Computed values

Q: What does Boltzmann equation in r2SCAN+rVV10 give for CuIn2AsTe2 (I-4m2)?
A: The relative coherence contribution to the lattice thermal conductivity at 300 K (BTE, r2SCAN) is 0.90 %, the highest-to-lowest directional ratio of lattice thermal conductivity κ_l at 300 K obtained by solving the BTE with r2SCAN force constants is 1.50, the minimum principal component of κ_ph(300 K) from the BTE at the r²SCAN level is 6.48 W m-1 K-1, the mean relative phonon linewidth at 300 K (BTE, r2SCAN) is 1.36 % and the orientation-averaged phonon thermal conductivity at 300 K from r²SCAN Boltzmann transport calculations is 8.65 W m-1 K-1.

In the lab, CuGaTe2 (I-42d) shows a thermal conductivity of 6.4 W/(m K) (chalcopyrite).
Q: What does Boltzmann equation in r2SCAN+rVV10 give for chalcopyrite CuGaTe2?
A: The relative coherence contribution to the lattice thermal conductivity at 300 K (BTE, r2SCAN) is 1.00 %, the highest-to-lowest directional ratio of lattice thermal conductivity κ_l at 300 K obtained by solving the BTE with r2SCAN force constants is 1.00, the minimum principal component of κ_ph(300 K) from the BTE at the r²SCAN level is 13.14 W m-1 K-1, the mean relative phonon linewidth at 300 K (BTE, r2SCAN) is 1.00 % and the isotropically averaged lattice contribution to the thermal conductivity at 300 K (vdW-corrected r2SCAN) is 13.1 W m-1 K-1.

Task: estimate the Boltzmann equation in r2SCAN+rVV10 result for AsSe2 (P21).
Answer: relative coherence contribution to the lattice thermal conductivity at 300 K (BTE, r2SCAN) 8.00 %, highest-to-lowest directional ratio of lattice thermal conductivity κ_l at 300 K obtained by solving the BTE with r2SCAN force constants 1.92, minimum principal component of κ_ph(300 K) from the BTE at the r²SCAN level 0.73 W m-1 K-1, mean relative phonon linewidth at 300 K (BTE, r2SCAN) 1.50 % and orientation-averaged phonon thermal conductivity at 300 K from r²SCAN Boltzmann transport calculations 1.05 W m-1 K-1

Task: estimate the Boltzmann equation in r2SCAN result for YGaTeO6 (P-31c).
Answer: relative coherence contribution to the lattice thermal conductivity at 300 K (BTE, r2SCAN) 3.71 %, highest-to-lowest directional ratio of lattice thermal conductivity κ_l at 300 K obtained by solving the BTE with r2SCAN force constants 1.27, minimum principal component of κ_ph(300 K) from the BTE at the r²SCAN level 9.16 W m-1 K-1, mean relative phonon linewidth at 300 K (BTE, r2SCAN) 1.24 % and average lattice thermal conductivity at 300 K (r2SCAN) 10.8 W m-1 K-1